Computed values

PET-OMAD-S+D3(BJ) (machine-learned potential) run on HfTi3O8 (Pmmm), +1.6% uniaxial strain along [010], other dimensions held finished: E(ε) − E(0) = 3.785 meV/atom, σ (uniaxial, tension positive) = 6.974 GPa
SCAN run on SrGa2 (P6/mmm), -3% uniaxial strain along [1-100] (remark: doubtful) finished: E(ε) − E(0) = 9.499 meV/atom
rigid-ion Morse (force field) run on ordered BaZr0.5Ti0.5O3 (Fm-3m), +3% uniaxial strain parallel to [001] finished: E(ε) − E(0) = 6.253 meV/atom, σ (uniaxial, tension positive) = 4.644 GPa
SCC-DFTB (tight binding) run on R8 elemental silicon, +2% biaxial strain in (0001), no Poisson relaxation finished: E(ε) − E(0) = 11.03 meV/atom, mean in-plane normal stress in the tension-positive convention = 4.657 GPa
PET-OMAD-S (machine-learned potential) run on Na2CaSnO4 (C2/m), +1.6% biaxial strain in the (010) plane, other dimensions held finished: E(ε) − E(0) = 3.481 meV/atom, mean in-plane normal stress in the tension-positive convention = 2.635 GPa
Tersoff (force field) run on SiC2 (P-3m1), -1% biaxial strain in the (0001) plane finished: E(ε) − E(0) = 69.81 meV/atom, mean in-plane normal stress in the tension-positive convention = -106.1 GPa
PET-MAD-S 1.6 (machine-learned potential) run on Cs4SeS4 (P-43m), +1.5% biaxial strain in the (111) plane finished: E(ε) − E(0) = 1.121 meV/atom, mean in-plane normal stress in the tension-positive convention = 0.328 GPa
r2SCAN meta-GGA run on enargite-type copper selenophosphate, ε_biax = +0.5% in the (100) plane finished: E(ε) − E(0) = 0.346 meV/atom, mean in-plane normal stress in the tension-positive convention = 0.650 GPa
DFT (PBEsol) run on PbSrBa2O (P4/mmm), ε_biax = +1.2% in the (001) plane (remark: doubtful) finished: E(ε) − E(0) = 1.769 meV/atom
rigid-ion Morse (force field) run on ordered Ba0.5Ca0.5TiO3 (P4/mmm), -1.6% uniaxial strain parallel to [110] finished: E(ε) − E(0) = 2.578 meV/atom, σ (uniaxial, tension positive) = -4.311 GPa
SevenNet-l3i5+D3(BJ) (machine-learned potential) run on ordered AlTe0.5Se0.5 (R3m), applied [11-20]–[0001] shear of +0.75% finished: E(ε) − E(0) = 0.037 meV/atom, shear component of the stress tensor = 0.052 GPa
DFT (PBEsol) run on AlBaSiH (P3m1), +3% biaxial strain in (10-10), no Poisson relaxation finished: E(ε) − E(0) = 12.74 meV/atom, mean in-plane normal stress in the tension-positive convention = 3.314 GPa